DFT results

With rSCAN, we obtain for BaSrCuO3 (space group C2/m) (C2/m order with 44% unlike pairs) (remark: doubtful: it includes the strain energy of another functional's geometry) a total energy with respect to the C2/m configuration with 56% unlike-atom pairs of -1.530 meV atom⁻¹.
Calculations on Sn3S2Se4 (space group Cm) with r2SCAN+rVV10 (remark: doubtful: it includes the strain energy of another functional's geometry) yield a total energy with respect to the C2/m configuration with 56% unlike-atom pairs of 3.016 meV atom⁻¹.